Y4AuCu2Zn (R-3m), point defect Cd_Au, 1 in 4 by PBEsol => density of states within about 0.4 eV of the Fermi level 0.776 states/eV per atom
Sr8BiSb5 (I-4) by HSE06 => density of states within about 0.4 eV of the Fermi level 0.638 states/eV per atom
Ta3In (Pm-3n) by optB88-vdW => density of states within about 0.4 eV of the Fermi level 1.242 states/eV per atom
Mg4Pt2GaSi (P-6m2), point defect V_Pt[0] (next to 3 Ga), 32-atom cell by PBEsol => density of states within about 0.4 eV of the Fermi level 0.226 states/eV per atom
HfTiMoCu (P4mm), point defect V_Mo[0], 32-atom cell by r²SCAN+SOC => density of states within about 0.4 eV of the Fermi level 0.921 states/eV per atom
CoCuO3 (R-3), point defect V_Co[0], 40-atom cell by r2SCAN => density of states within about 0.4 eV of the Fermi level 0.368 states/eV per atom, spin polarisation near the Fermi level -37.98 %, largest spin moment on one atom 0.854 μB
V2Cl3Br3 (P-62m), point defect Ti_V, 25% Ti by rev-vdW-DF2 => density of states within about 0.4 eV of the Fermi level 0.605 states/eV per atom, spin polarisation near the Fermi level 71.71 %, net spin moment of the cell 5.035 μB, largest spin moment on one atom 1.708 μB
Ti2V2C3N (R-3m) by PBEsol => density of states within about 0.4 eV of the Fermi level 0.432 states/eV per atom